DFT results

orthorhombic Hg7Ga2H2Te9 (Amm2, No. 38) by HSE06 with spin-orbit coupling => E_g (HSE06+SOC) 0.44 eV, VB-edge spin splitting Δ_v from HSE06 29 meV, HSE06 Rashba coefficient α_R at the VBM 1.37 eV Å, single-axis spin fraction at the valence band edge in HSE06 100 %, HSE06-calculated overall uniaxial share of spin polarisation at the valence band edge 99 %, conduction-band-edge spin splitting calculated with HSE06 16 meV
Cu2MoSe4 (I-42m) by hybrid DFT (HSE06) => theoretical VBM–CBM gap 1.66 eV
monoclinic NaSbTe2 (C2/c, No. 15) by DFT (r2SCAN) => cell volume per atom 33.4 Å³/atom
rhombohedral Bi2GeTe4 (R-3m, No. 166) by r2SCAN+rVV10 => ρ 7.31 g/cm³, energy relative to the most stable decomposition products 22 meV atom⁻¹, cohesive energy of the solid 2.93 eV/atom; vs observed: density = 7.512 g/cm³ (trigonal, calculated from X-ray cell)
orthorhombic CsNb2HO5 (Pna21, No. 33), gap: HSE06, wavelength: 589, thickness: 500 by r2SCAN with independent particles and HSE06's gap, at 589 nm => n at 589 nm (for ħω < direct E_g) 2.19, birefringence Δn at 589 nm for a photon energy below the direct gap 0.052
Zr2ZnH2 (I4/mmm) by DFT (r2SCAN) => resistivity ρ at 300 K 43.7 μΩ·cm
orthorhombic Ge4Ir4Sb2S7 (Cmc21, No. 36) by DFT (PBEsol) => theoretical VBM–CBM gap 1.24 eV
rhombohedral Pd6Pt9P2 (R-3, No. 148) by DFT (r2SCAN) => spectral width of the hyperbolic region 0.00 eV, chroma 7, L* value 83, red–green coordinate a* 0.00, colour coordinate b* 7, smallest eigenvalue of the plasma frequency tensor 2.52 eV
orthorhombic SrNb2S4 (Imm2, No. 44), temperature: 300 by Boltzmann equation in PET-MAD (on a structure that the potential relaxed and DFT didn't) => orientationally averaged κ_ph at T = 300 K from the BTE with MLIP force constants 9.10 W/mK, lattice thermal conductivity along the most conductive direction at 300 K from the Boltzmann transport equation with a machine-learned potential 14.00 W/mK, min. principal κ_L (300 K, BTE, MLIP) 4.20 W/mK, highest-to-lowest directional ratio of lattice thermal conductivity κ_l at 300 K obtained by solving the BTE with a machine learning potential (MLP) 3.31, MLIP-BTE average κ_lat at 300 K with no isotope scattering 9.20 W/mK, mean ratio of phonon linewidth to phonon frequency at 300 K from the Boltzmann equation with MLIP force constants 0.7 %
RbPbBr3 (P4/mbm) by r2SCAN+rVV10, averaged at 300 K => average hole effective mass 0.28 m_0
MoTeSe (Pnma) by DFT (r2SCAN) => cell volume per atom 24.8 Å³/atom
rhombohedral NiMnSc2O6 (R3, No. 146) by r2SCAN+U => formation enthalpy -2.76 eV/atom
GeCl2 (Pnma) by DFT (r2SCAN) => total magnetic moment per atom 0.00 μB per atom
orthorhombic praseodymium orthogallate (Pnma, No. 62) by DFT (r2SCAN) => ρ 7.34 g/cm³, energy relative to the most stable decomposition products -11 meV atom⁻¹; vs observed: density = 7.399 g/cm³ (perovskite, from unit-cell volume)
monoclinic NaLiZnCl4 (Pc, No. 7) by r2SCAN+rVV10 => ρ 2.24 g/cm³, energy relative to the most stable decomposition products 48 meV atom⁻¹, cohesive energy of the solid 3.18 eV/atom
rhombohedral Cu2Be3P (R-3m, No. 166) by DFT (PBEsol) => ρ 5.11 g/cm³, density of states at the Fermi level 0.31 per eV per atom